DFT results

gaseous Ni(CO)3(PH3), name: tricarbonyl(phosphine)nickel by ωB97X-D3(BJ) → zero-point energy correction 1.408 eV
the reaction AlH(CH3)F* → AlHF* + CH3* on Al-terminated RuAl(100) by optB88-vdW//rev-vdW-DF2 (remark: this method puts whole depositions too far uphill) → reaction energy for separately adsorbed reactants and products 0.60 eV
interstitial H at the coincidence interface of Si-terminated CoSi2(111) with bcc Ta(110), one solute atom per 1.22 nm², matched at 5:8 surface cells, rotated by 24.7°, Ta strained by 0.5% and -1.5% by RPBE (remark: the same calculation in r2SCAN missed its lab check; an idealized interface, with no sites tried inside the Ta; the conductor would break within itself first) → Rice-Wang change in work of separation per solute atom, solute on the Ta fracture surface (negative if embrittling) -0.71 eV
model native oxide of Mo: a-MoO₃, 4.1 OH nm⁻², reaction O-H* + Hf(NMe2)4 → O-Hf(NMe2)3* + HNMe2 (Hf(NMe2)4 = tetrakis(dimethylamido)hafnium) at a full inhibitor layer of (dimethylamino)trimethylsilane (bound by SiMe3(NMe2) + H* → SiC3H9* + C2H7N; 2.7 per nm²), 1.46 nm² cell by rev-vdW-DF2//r2SCAN+rVV10 (remark: not checked against measurements; a surface atom is drawn up, over an unknown barrier; from a constrained structure, not a true saddle; its electronic state is in doubt; may be too low, as electrons probably enter the slab's coarsely sampled conduction band; one patch of a glass that a learned potential made; the top may be a constrained point on the way into the layer) → saddle-point energy relative to the isolated reactants 0.14 eV
pristine TiN(100), ordered monolayer of the thiol C12H26S (R-SH → RS* + ½ H2, R = dodecyl), 3.74 molecules per nm², 1 per cell by rev-vdW-DF2 (remark: not checked against measurements) → SAM formation energy per molecule vs the unfunctionalized surface and gas-phase precursor (negative if exothermic) -2.05 eV, ΔE_rxn per unit area (vs uncoated surface + gas, negative if exothermic) -7.6 eV/nm², substrate work function before coating 3.20 eV
gas-phase DEA pathway from AlF₂(NH₂) to the fragment anion NH₂⁻ and its neutral counterpart AlF₂ by r2SCAN-D4//ωB97X-D3(BJ) (remark: not checked against measurements) → thermochemical threshold Eth(0 K) 3.82 eV
TiO₂ (anatase, 16 f.u.) with Ga on 1 of the Ti sites and Cl on 1 of the O sites, lowest arrangement found, stress-free, space group P1, the ideal anatase cell's axes a ≤ b by DFT-PBEsol (remark: not checked against measurements; includes local shifts around the defects) → average Ti polar off-centering along a 0.026 Å, mean Ti polar displacement ⟨ub⟩ 0.032 Å, average polar displacement of Ti along c 0.020 Å
amorphous In-Ga-Zn oxide (In:Ga:Zn = 4:1:1), O atom (neighbours Ga at 1.96 Å (which has 4 O), Zn at 2.01 Å (4 O), In at 2.05 Å (4 O); 1.81 Å from the defect) at an O vacancy (charge +2; the missing O was bonded to 3 In and 1 Ga; nearest metals Ga at 1.6 Å, In at 2.1 Å, In at 2.5 Å, In at 2.8 Å and In at 3.3 Å), 1 eV broadening, energy scale calibrated to ZnO's measured peak by r2SCAN with a full core hole (remark: such values missed their lab check; a learned potential made the glass) → oxygen K-edge XAS onset (0.25 Mb cross-section threshold) 531.18 eV, centre of gravity of the oxygen K-edge X-ray absorption spectrum over 528–548 eV 538.58 eV, E_peak (O K-edge XAS, peak 1 of 4) 533.9 eV, photon energy of O K-edge absorption peak 2 of 4 538.6 eV, position of the 3rd of 4 oxygen K-edge X-ray absorption peaks 542.4 eV, X-ray absorption peak energy Ep (O K edge, 4th of 4 peaks) 546.2 eV
Ga₂O₃ in the amorphous state, Ga atom (bonded to 4 O at 1.78 to 1.95 Å), defect-free, quenched sample 2 by r2SCAN with semicore states (remark: such values missed their lab check; a learned potential made the glass) → ⁷¹Ga quadrupole coupling C_Q (eQV_zz/h) 26.4 MHz
gas-phase dissociative electron attachment e⁻ + ZrCl4(NHMe2) → ZrCl4⁻ + HNMe2 by PBE0-D3(BJ)//ωB97X-D3(BJ) (remark: not checked against measurements) → thermochemical threshold Eth(0 K) -0.52 eV
H₂S on defective single-layer MoS₂ (unsupported), with 1 in 16 S sites of the top S layer vacant, coverage 0.72 per nm², intact by RPA+rSE@PBEsol//r2SCAN+rVV10 (remark: not checked against measurements; probably bound too strongly, as single excitations are large) → E_slab+ads − E_slab − E_ads,free -0.07 eV
bare Al(111) slab, O atom (bonded to H and C, and to Al of the surface) of intact adsorbed EtOH, coverage 0.91 per nm² by PBEsol ΔSCF on r2SCAN+rVV10 geometries (remark: not checked against measurements) → core-level O 1s binding-energy shift (relative to O bonded to H and C in gaseous EtOH, after adding the adsorbate-free surface's work function) -0.63 eV
wurtzite AlN with 8.33% In on the cation sublattice, (0001) film at 0% biaxial strain, one quasi-random Al44In4N48 cell, single domain by r2SCAN+rVV10 (remark: this method missed its lab check) → d33,f (clamped film, out-of-plane) 3.88 pm/V
α-quartz SiO2 (P3221), P on O's site, charge +1, spin 1, about C1 symmetry, nucleus: O with 2 Si at 1.62 to 1.63 Å, 2.87 Å from the atom with the most spin by DFT-HSE06 (remark: the ground state is unsure) → p-orbital spin population in the atom's PAW sphere 0.037 electrons
amorphous In-Ga oxide (In:Ga = 1:2), O atom (bonded to 2 In and 1 Ga; 2.98 Å from the defect) at interstitial H (charge +1; as a hydroxyl; nearest metals Ga at 2.5 Å, In at 2.6 Å, In at 2.6 Å, In at 2.9 Å and In at 2.9 Å) by LAK on r2SCAN geometries (remark: such values missed their lab check; a learned potential made the glass; includes a lasting rearrangement of the glass) → ¹⁷O quadrupolar coupling constant C_Q 5.58 MHz
amorphous indium gallium zinc oxide with an atomic ratio of In:Ga:Zn = 1:2:1, O atom (bonded to 2 Ga and 1 Zn at 1.91 to 1.98 Å), defect-free, quenched sample 1 by r2SCAN with semicore states (remark: such values missed their lab check; a learned potential made the glass) → ¹⁷O quadrupolar coupling constant C_Q 3.50 MHz
the 180° domain wall on (10-10) in wurtzite GaN, the zigzag inversion boundary IDB*, at +4% biaxial strain across the polar axis by r2SCAN+rVV10 (remark: not checked against measurements) → domain wall formation energy (DWE) 268.2 mJ/m², Ea for one-step motion of the whole domain wall, per unit area 415.4 mJ/m², ΔP between the adjacent domains 240.5 μC cm⁻²
isolated neutral Ar–Hg diatomic system, lowest electronic state found, the interaction energy over the bare nuclei's repulsion by scalar-relativistic r2SCAN (remark: not checked against measurements) → V(r)/[Z₁Z₂e²/(4πε₀r)] at a separation of 3.5 Å 9.47e-07
gas-phase dissociative ionization e⁻ + TeH(SMe) → TeH⁺ + SMe + 2 e⁻ by PBE0-D3(BJ)//ωB97X-D3(BJ) (remark: not checked against measurements) → thermochemical threshold Eth(0 K) 11.14 eV
sulfur substituted for copper at the (112)[11̄0] symmetrical tilt grain boundary in theta-CuAl₂, substituting on the most open Cu site, one solute atom per 0.83 nm² by DFT-r2SCAN (remark: not checked against measurements; the solute relaxes over 1 Å off that site) → E_seg vs. substitutional solute in bulk CuAl₂ (E_seg < 0: segregation favored) -0.68 eV
diamond-cubic Ge (Fd-3m), Ru on Ge's site by G0W0 from r2SCAN + r2SCAN relaxation energies (remark: an unsure finite-size correction; spin-orbit coupling matters here, and is left out; less sure for a partly filled d or f shell; not converged with the cell's size; not checked against measurements) → (0/−) level relative to the valence band maximum 0.66 eV
gas-phase reaction GaCl2(OCH2CF3) → GaCl2 + OCH2CF3 by ωB97M(2)//PBE0-D3(BJ) (remark: not checked against measurements) → bond dissociation enthalpy at 298 K 375.9 kJ mol⁻¹
Cu(111) (clean surface), bis(ethylcyclopentadienyl)ruthenium adsorbed on a full inhibitor layer of pyrrole (bound by pyrrole → C4H4N* + ½ H2; 4.0 per nm²), 1.48 nm² cell by rev-vdW-DF2//r2SCAN+rVV10 (remark: not checked against measurements) → molecular ΔE_ads (negative for binding) -0.93 eV
amorphous InGaZnO4 of low density (5.24 g/cm³), O atom (neighbours Ga at 1.86 Å (which has 4 O), Ga at 1.86 Å (4 O), In at 2.17 Å (5 O)), defect-free, quenched sample 3, 1 eV broadening, energy scale calibrated to ZnO's measured peak by r2SCAN with a full core hole (remark: not checked against measurements; a learned potential made the glass) → O K-edge XAS peak cross-section (1st of 3 peaks) 1.00 Mb, O K-edge XAS peak cross-section (peak 2 of 3) 0.95 Mb, O K-edge XANES peak cross-section (peak 3 of 3) 0.56 Mb